Calculated properties

C₁₃H₃₂Br₂N₂O₂ (space group P1) by r2SCAN+rVV10 => hydrostatic pressure coefficient of the energy gap 286 meV/GPa, calculated band gap volume deformation potential -3.23 eV, calculated derivative of the smallest direct gap with respect to ln V -3.15 eV, bulk modulus under hydrostatic loading 11.3 GPa
MnCo3Sb12 (space group R-3) by r2SCAN meta-GGA => average Mn Bader charge 0.47 e, average Co Bader charge -0.22 e, average Sb Bader charge 0.02 e